Simulation summary

CaY2Te3 (space group Immm) by r2SCAN+rVV10, for the best-conducting or the mean polarisation → lowest plasmon resonance energy (max-conductivity or avg. polarization) 1.81 eV
MgPdP (space group P-62m) by r2SCAN, for the best-conducting or the mean polarisation → lowest plasmon resonance energy (max-conductivity or avg. polarization) 1.84 eV
LuCo2Si2 (space group I4/mmm) by r2SCAN, for the best-conducting or the mean polarisation (remark: above a zero of ε1 at 1.96 eV that is too damped to count) → lowest plasmon resonance energy (max-conductivity or avg. polarization) 17.95 eV
MgCu2-type ScAl2 by r2SCAN, for the best-conducting or the mean polarisation → lowest plasmon resonance energy (max-conductivity or avg. polarization) 15.11 eV
CaMgGa (space group P-62m) by r2SCAN, for the best-conducting or the mean polarisation (remark: above a zero of ε1 at 1.36 eV that is too damped to count) → lowest plasmon resonance energy (max-conductivity or avg. polarization) 11.97 eV
Y7In3C2 (space group Cmmm) by r2SCAN, for the best-conducting or the mean polarisation → lowest plasmon resonance energy (max-conductivity or avg. polarization) 13.18 eV
Li5Pt3Sb4 (space group P-43m) by r2SCAN, for the best-conducting or the mean polarisation → lowest plasmon resonance energy (max-conductivity or avg. polarization) 15.37 eV
PdAuAl4 (space group P4/mmm) by r2SCAN, for the best-conducting or the mean polarisation → lowest plasmon resonance energy (max-conductivity or avg. polarization) 2.54 eV